DFT results

amorphous silicon oxycarbide with 9% C and no H (modelled as Si42C10O64), reaction Si-C + HCl → Si-Cl + H-C of one molecule with one Si-C bond, at one 1.88 Å bond picked for a low transition state, with the attacked Si bonded to 2 O and 2 C, and the leaving C to 4 Si at angles of 87°, 109° and 139° to the bond, at the transition state by r2SCAN+rVV10 (remark: the glass is a bond-switching model) → distance from the attacked Si to the leaving C 2.26 Å, distance from the attacked Si to the molecule's Cl 2.63 Å, distance from the molecule's Cl to the transferred H 1.81 Å, distance from the leaving C to the transferred H 1.18 Å